## ZrGe in Cmcm, (010) surface
RPBE results
remark: on (010), O next to Zr, H to Ge and Zr
barrier to splitting gaseous H2O in RPBE: 0.52 eV
barrier to splitting adsorbed H2O in RPBE: 0.90 eV
transition-state energy for splitting H2O in RPBE: 0.52 eV
energy of H2O's fragments side by side in RPBE: -0.16 eV

## AsLaTeYb in P4/mmm, No. 123
r2SCAN+rVV10 results
bulk modulus: 58 GPa

## Zn₂GeO₄ (zinc germanate) in R3̄, No. 148
r2SCAN+rVV10 results
formation energy: -1.77 eV/atom

## Be2C in Fm-3m
r2SCAN results
shear modulus: 243 GPa
Young's modulus: 524 GPa
measured: Young's modulus = 314.4 GPa (CaF2 type)

## BaMnO₂ in P3₁21, No. 152
r2SCAN+U results
bulk modulus: 74 GPa

## In₄S₄Ti in P2₁/c, No. 14
r2SCAN+rVV10 results
bulk modulus: 20 GPa

## As₂Os₂SeTe in P2₁, No. 4
r2SCAN+rVV10 results
volume: 18.8 Å³/atom

## C₄₀Si₃₉Ti in Pm, No. 6
r2SCAN results
theoretical band gap: 2.31 eV